| crystal | symmetry | case | theory | result |
|---|---|---|---|---|
| La3AgGeO7 | P63 | - | r²SCAN | theoretical direct gap Eg^dir 3.01 eV |
| BaCuSb | P63/mmc | - | r²SCAN | enthalpy of formation -0.84 eV per atom |
| PdGeS | Pmn21 | - | r2SCAN+rVV10 | ρ 6.67 g cm⁻³; formation energy with respect to competing phases 33 meV atom⁻¹; atomization energy per atom 4.34 eV per atom; N(EF) 0.08 per eV per atom |
| CaIn2Sn | P4/mmm | - | PBEsol | volume per atom 25.2 Å^3/atom |
| Ca2MnZnSb2F2 | P-4m2 | transition: Néel | r2SCAN linear response, Monte Carlo | AFM transition temperature T_N from linear-response Jij 283 K |
| Na3Au | Cmme | - | PBEsol | ρ 3.91 g cm⁻³; N(EF) 0.36 per eV per atom |
| Li2MgZrO4 | Imm2 | - | r²SCAN | enthalpy of formation -2.95 eV per atom |
| NaTl4 | Immm | - | r²SCAN | volume per atom 29.4 Å^3/atom |
| AlSbO4 | I41md | pair: Al Sb | a learned potential, in random cells that it relaxed and DFT didn't | MLFF-predicted energy of ordering for MLFF-relaxed structures not relaxed in DFT 86 meV atom⁻¹ |
| KI3Cl2 | P21/m | - | HSE06 with spin-orbit coupling | Eg,dir − Eg (HSE06+SOC) 0.12 eV; SOC-induced band gap narrowing (HSE06) 0.26 eV |
| SrIrPb3 | I4mm | - | PBEsol | logarithmic average phonon frequency ω_log 5.3 meV; defect-free London length λL 78 nm; clean-limit coherence length 3255 nm; electron–phonon coupling constant times mean square phonon energy 26 meV² |
| Au3TlGe | P4mm | - | PBE | volume per atom 23.2 Å^3/atom |